Ta (Im-3m, cubic), substitutional Al on the Ta site at the 1/2⟨111⟩ 71° mixed dislocation, 1/2⟨111⟩(110) slip system, dislocation line along ⟨111⟩, one defect every 8.5 Å along the dislocation; DFT (PBEsol); nearest-neighbor distance of Al at the dislocation core 2.59 Å; Löwdin charge on Al at the dislocation core -0.54 e; distance from the dislocation core center to the most stable site 1.4 Å; excess Voronoi volume of its most stable site in the clean dislocation core -4.4 %